{"compound": "orthorhombic PtSi(011)/hexagonal Al5C3N(0001)", "method": "r2SCAN+rVV10 with HSE06 band edges", "remark": "this method failed a lab check: a barrier's change between two metals on one substrate", "electron barrier [eV]": 0.43, "hole barrier [eV]": 1.87}